Computed values

* slab model of the orthorhombic Pca21 ZrO2 (100) surface (free-standing, 8 cation layers), polar axis: c, adsorbed H2O: 2 per face, cell area: 26 Å²: r2SCAN+rVV10 (remark: not checked against measurements) expansion (+) or contraction (−) of the 1–2 cation layer spacing relative to bulk (numbering starts at the outermost layer, both faces averaged) 0.9 %, expansion (+) or contraction (−) of the 2–3 cation layer spacing relative to bulk (numbering starts at the outermost layer, both faces averaged) 0.1 %, expansion (+) or contraction (−) of the 3–4 cation layer spacing relative to bulk (numbering starts at the outermost layer, both faces averaged) 0.1 %, expansion (+) or contraction (−) of the 4–5 cation layer spacing relative to bulk (numbering starts at the outermost layer, both faces averaged) 0.1 %
* free-standing (100) slab of monoclinic (P21/c) Hf0.5Zr0.5O2 with 6 cation layers, Hf/Zr in alternate layers, double-sided adsorption, 1 HCl per side, cell area 27 Å²: r2SCAN+rVV10 (remark: not checked against measurements; sensitive to the arrangement of H) cation interlayer relaxation Δd_1,2 vs. bulk (counted from the higher-E_vac surface) 0.2 %, cation interlayer relaxation Δd_2,3 vs. bulk (counted from the higher-E_vac surface) 0.1 %, cation interlayer relaxation Δd_3,4 vs. bulk (counted from the higher-E_vac surface) -0.1 %, cation interlayer relaxation Δd_4,5 vs. bulk (counted from the higher-E_vac surface) 0.1 %, cation interlayer relaxation Δd_5,6 vs. bulk (counted from the higher-E_vac surface) 0.1 %
* free-standing (100) slab of monoclinic (P21/c) HfO2 with 6 cation layers, each surface carrying 1 added HF per 27 Å²: r2SCAN+rVV10 (remark: not checked against measurements) expansion (+) or contraction (−) of the 1–2 cation layer spacing relative to bulk (numbering starts at the outermost layer, both faces averaged) 0.3 %, expansion (+) or contraction (−) of the 2–3 cation layer spacing relative to bulk (numbering starts at the outermost layer, both faces averaged) 0.1 %, expansion (+) or contraction (−) of the 3–4 cation layer spacing relative to bulk (numbering starts at the outermost layer, both faces averaged) -0.1 %